Calculated properties

| compound | symmetry | case | functional | remark | result | observed |
|---|---|---|---|---|---|---|
| tetragonal Y₂Hf₂O₅Se₂ | I4/mmm | vacancy on the O sublattice, 8g site at (0, 0.5, 0.1) | r2SCAN with HSE06 band edges | further charges may be stable | E_ZPL (electron capture, initial charge +1) 1.72 eV; lattice relaxation energy for electron capture by the +1 charge state 0.69 eV; avg. phonon energy (e⁻ capture at q = +1) 45 meV; lower bound on the Huang–Rhys factor S for electron capture in charge state +1 15.4; classical barrier height Eb for radiationless electron capture at defect charge +1 0.38 eV; luminescence peak if a centre of charge +1 captures an electron radiatively 1.02 eV | - |
| orthorhombic Ca₃Ni₂O₇ | Cmc2₁ | - | r2SCAN | - | cell volume per atom 10.8 Å³ per atom | - |
| majindeite (Mg₂Mo₃O₈) | - | Dy substituting for Mg, 2b site (1/3, 2/3, 0.44) | HSE06 | further charges may be stable; 4f levels left out | E(+1/0) - E_VBM 2.47 eV; E_CBM - E(+1/0) 0.52 eV | - |
| monoclinic calcium orthovanadate | C2/m | - | r2SCAN | - | formation energy from the elements -3.08 eV atom⁻¹ | Ca3V2O8 (R3c): formation enthalpy = -3782.5 kJ/mol (298 K) |
| TbTaO4 | C2/c | Zr on Tb's site | r2SCAN with HSE06 band edges | - | number of unpaired electrons outside 4f shells in charge state +1 0.00; number of unpaired electrons outside 4f shells in charge state 0 1; number of unpaired electrons outside 4f shells in charge state -1 0.00 | - |
| rhombohedral dysprosium oxyfluoride | - | native Dy interstitial | DD-RSH-CAM | 4f levels left out | E(+3/+2) - E_VBM 5.39 eV; E_CBM - E(+3/+2) 3.10 eV; E(+2/+1) - E_VBM 5.85 eV; E_CBM - E(+2/+1) 2.65 eV; E(+1/0) - E_VBM 6.87 eV; E_CBM - E(+1/0) 1.63 eV | - |
| alpha-BaZn2As2 | Pnma | neutral Ba vacancy, Ba-rich | r2SCAN | - | defect formation energy 3.71 eV | - |
| monoclinic Ag₂ZnIn₂S₅ | Cm | (010) facet, outermost layer Ag₂ZnIn₂S₅, subsurface Ag₂ZnIn₂S₅ | r2SCAN | - | average surface stress (fxx + fyy)/2 (positive in tension) 0.4 N/m | - |
| C15 HfCo₂ | - | (100) facet, outermost layer a half-occupied layer of Hf, subsurface 2 Co | r2SCAN | - | workfunction 3.82 eV | - |
| cubic PbSn₃Te₄ | Pm3̄m | (110) facet, outermost layer a half-occupied layer of Sn₂Te₂, subsurface PbSnTe₂ | r2SCAN+rVV10 | - | average surface stress (fxx + fyy)/2 (positive in tension) 0.0 N/m | - |
| monoclinic Li₆Ho(BO₃)₃ | P2₁/c | Li on the Ho site | r2SCAN with HSE06 band edges | further charges may be stable | number of unpaired electrons outside 4f shells in charge state -1 1; number of unpaired electrons outside 4f shells in charge state -2 0.00 | - |
| tetragonal CaAl₂Te₄ | P4/nbm | F substituting for Te, optimal growth conditions for forming the defect | r2SCAN+rVV10 with HSE06 band edges | - | formation energy in the +1 charge state with the Fermi level at the valence band maximum 0.53 eV; formation energy in the 0 charge state with the Fermi level at the valence band maximum 2.17 eV; formation energy in the -1 charge state with the Fermi level at the valence band maximum 3.95 eV | - |
| monoclinic Lu₆Ge₄O₁₇ | P2/c | F substituting for O, Wyckoff site 4g, x = 0.49, y = 0.42, z = 0.61, growth conditions minimizing the defect's E_form | r2SCAN with HSE06 band edges | - | energy of defect formation with the Fermi level at the gap centre 0.08 eV | - |
| (Lu₀.₇₅Gd₀.₂₅)₂O₃ | Ia3̄ | random alloy | r2SCAN | - | E_mix 6.9 meV/atom; solid-solution interaction parameter W 0.092 eV per shared site; spin magnetisation per atom 0.00 μB per atom; density 9.01 g cm⁻³; relative volume deviation from Vegard's law 0.0 % | - |
| trigonal tungsten sulfoselenide | P3̄m1 | Pm substituting for W, optimal growth conditions for forming the defect | r2SCAN+rVV10 with HSE06 band edges | further charges may be stable | formation energy in the +1 charge state with the Fermi level at the valence band maximum 5.14 eV; formation energy in the 0 charge state with the Fermi level at the valence band maximum 4.94 eV; formation energy in the -1 charge state with the Fermi level at the valence band maximum 5.26 eV | - |
| rhombohedral bismuth triiodide | R3̄ | Sn substituting for Bi | r2SCAN+rVV10 with HSE06 band edges | - | E(0/-1) - E_VBM 1.36 eV; E_CBM - E(0/-1) 1.72 eV | - |